DFT results

According to HSE06+D3, trigonal Ca3Cd7(OH)10Cl10 in P3m1 has a theoretical minimum direct band gap of 4.34 eV, a bandgap calculated with spin–orbit coupling (SOC) of 4.32 eV, a density of 4.01 g/cm3 and an E_hull (compound itself excluded from the hull) of 4 meV/atom.
According to r2SCAN, Ag23RhSnSb7O32 in C2 has a cell volume per atom of 13.8 A^3/atom.
At the r2SCAN+rVV10 level, rhombohedral Y3IrO6 in R-3 shows a formation energy from the elements of -3.10 eV/atom.
At the r2SCAN level, triclinic Na2CaMo6Se8 in P1 shows a density of 5.74 g/cm3, an E_hull (compound itself excluded from the hull) of 42 meV/atom and an atomization energy per atom of 4.34 eV/atom.
At the r2SCAN level, orthorhombic Ir2Ga2Ge in Pbcn shows a cell volume per atom of 15.5 A^3/atom.
According to r2SCAN, monoclinic CoNiSi2 in P21 has a cell volume per atom of 10.8 A^3/atom.
At the r2SCAN level, orthorhombic BaSrCa5Bi2SiO6 in Fmm2 (remark: with most of the surface rearranged) shows a relative area of the most exposed facet family in the Wulff construction of 48 %.
According to r2SCAN, tetragonal Ni2GaSi2 in I4/mmm has a density of 6.59 g/cm3, an E_hull (compound itself excluded from the hull) of 286 meV/atom, an atomization energy per atom of 4.43 eV/atom and a N(E_F) of 0.34 per eV per atom.